With PET-OMat-S (machine-learned potential), we obtain for GaAl5As5Sb in P3m1 a Hill shear modulus of 37.11 GPa, a VRH Young's modulus of 92.77 GPa, an elastic constant C11 of 115.8 GPa, an elastic constant C12 of 36.56 GPa, an elastic constant C13 of 31.05 GPa and an elastic constant C33 of 127.5 GPa. With HSE06, we obtain for BaSrPtGe in R3m a theoretical band gap of 0.00 eV. With HSE06, we obtain for Cd2ZnO3 in Cc a theoretical lowest direct bandgap of 1.276 eV. Calculations on Hf6PtAl2 in P-62m with HSEsol yield a V/N of 19.8 Å³/atom. Calculations on Ca3ZnSn2 in P4/mmm with HSE06 yield a V/N of 27.2 Å³/atom. With r²SCAN, we obtain for Ti3Pt3Sn2Si in P3m1 a ΔHf of -0.96 eV per atom. Calculations on PbCd4SeTe4 in R3m with r²SCAN yield a V/N of 36.0 Å³/atom. Calculations on ZrSe3 in P21/m (+3% biaxial strain in the (001) plane, other dimensions held) with rVV10 (remark: without LO-TO splitting) yield a highest phonon wavenumber at q = 0 (without LO–TO splitting) of 276 1/cm. When unstrained ZrSe3 (P21/m) is measured, the highest zone-centre phonon is 302 cm⁻¹ (298 K, Ag mode, Raman). Calculations on Hf2ZrAlC4 in Pmmm with HSE06 yield a ΔHf of -0.51 eV per atom. With PBEsol, we obtain for AgSbS in C2/m (remark: without LO-TO splitting) a highest phonon wavenumber at q = 0 (without LO–TO splitting) of 258 1/cm. With GFN1-xTB (tight binding), we obtain for GaAl3BAs5 in R3m (+1.5% biaxial strain in the (0001) plane) a V/N of 20.8 Å³/atom. With DSH, we obtain for BaAg2Se2 in I4/mmm (constrained to the BaAg2S2 lattice) a theoretical band gap of 1.82 eV. With r2SCAN+rVV10, we obtain for Co4HfTiSi4 in Cmmm a mean density of states in a window of roughly ±0.2 eV centred on EF of 0.455 states/eV per atom. With HISS, we obtain for MgTi2Au3 in P4/mmm (remark: doubtful) a magnetic moment of 0.36 Bohr magnetons per atom. Calculations on Cs4Cu3Ag in Pmm2 (biaxially strained by +2% in the (001) plane) with PET-OMat-S (machine-learned potential) yield an E_strain of 1.580 meV per atom and a mean in-plane stress (negative in compression) of 0.299 GPa. With PET-OMAD-S (machine-learned potential), we obtain for BaCaZn in P4/nmm a Hill shear modulus of 12.19 GPa, a VRH Young's modulus of 29.91 GPa, an elastic constant C11 of 38.74 GPa, an elastic constant C12 of 8.39 GPa, an elastic constant C13 of 11.51 GPa and an elastic constant C33 of 25.83 GPa. Calculations on K4CaSnSe2Te2 in Pm (constrained to the K4SnPbSe2Te2 lattice) with PBEsol yield a lowest Γ-point phonon frequency excluding acoustic modes (imaginary reported as negative) of 30.28 1/cm. With BEEF-vdW, we obtain for Ta3PtN in Pm-3m a ΔHf of -0.61 eV per atom. Calculations on MgCdZn2S4 in Amm2 with LDA yield a ΔHf of -0.99 eV per atom. With PBEsol+U, we obtain for VTlF3 in Pm-3m a shear sound speed (polycrystalline) of 2.027 km/s and a Debye temperature (elastic) of 277.3 K. With PBEsol, we obtain for PdPtAgGa in I4/mmm (biaxially strained by +1% in the (001) plane) a V/N of 15.1 Å³/atom. Calculations on ScZn2SbO6 in R3 (+1.2% [0001] uniaxial strain) with DD-RSH-CAM yield a theoretical lowest direct bandgap of 5.902 eV. With PBEsol, we obtain for ordered Ge2.5Sn0.5N4 in R-3m a ΔHf of -0.02 eV per atom. With PBEsol, we obtain for BaSrAgZn in R3m a V/N of 36.0 Å³/atom.